Simulation summary

[DFT (r2SCAN)] CdO in Fm-3m, +0.8% uniaxial strain along [111]: energy relative to the unstrained cell = 0.371 meV/atom, uniaxial stress, positive in tension = 1.143 GPa
[MACE-MPA-0 (machine-learned potential)] AlB2-type TaB2, +5.4% shear strain between [1-100] and [0001]: energy relative to the unstrained cell = 24.08 meV/atom, shear stress = 15.39 GPa
[PET-OMAD-S (machine-learned potential)] Ta2Si in I4/mcm, +2% biaxial strain in the (110) plane: energy relative to the unstrained cell = 12.55 meV/atom, mean in-plane stress, positive in tension = 6.117 GPa
[GFN1-xTB (tight binding)] α-Sn, +2.4% biaxial strain in the (111) plane, other dimensions held: energy relative to the unstrained cell = 16.19 meV/atom, mean in-plane stress, positive in tension = 3.001 GPa
[MACE-MPA-0 (machine-learned potential)] delta-TiH2 in Fm-3m, -4.5% biaxial strain in the (001) plane: energy relative to the unstrained cell = 19.22 meV/atom, mean in-plane stress, positive in tension = -10.12 GPa
[PET-OMat-S (machine-learned potential)] GaAlN2 in R-3m, +2% biaxial strain in the (11-20) plane, other dimensions held: energy relative to the unstrained cell = 12.31 meV/atom, mean in-plane stress, positive in tension = 10.57 GPa
[LAK] tetragonal ordered ZnS0.5Te0.5 in P-4m2, +3% biaxial strain in the (001) plane: energy relative to the unstrained cell = 13.39 meV/atom, mean in-plane stress, positive in tension = 2.589 GPa
[PET-OMat-S (machine-learned potential)] antifluorite Na2Te, -1.6% uniaxial strain along [110]: energy relative to the unstrained cell = 0.633 meV/atom, uniaxial stress, positive in tension = -0.404 GPa
[PBE+D4] rhombohedral NaInO2 in R-3m, -2.25% uniaxial strain along [0001]: energy relative to the unstrained cell = 2.851 meV/atom, uniaxial stress, positive in tension = -2.932 GPa
[CHGNet 0.3.0 (machine-learned potential)] CaC2-type SrC2, -1% uniaxial strain along [110]: energy relative to the unstrained cell = 0.441 meV/atom, uniaxial stress, positive in tension = -0.781 GPa
[DFT (PBEsol)] cubic ZnO in F-43m, -3% biaxial strain in the (111) plane, other dimensions held (remark: doubtful): energy relative to the unstrained cell = 26.10 meV/atom
[Stillinger-Weber (force field)] zinc-blende ZnS in F-43m, +2.4% biaxial strain in the (001) plane: energy relative to the unstrained cell = 5.802 meV/atom, mean in-plane stress, positive in tension = 2.020 GPa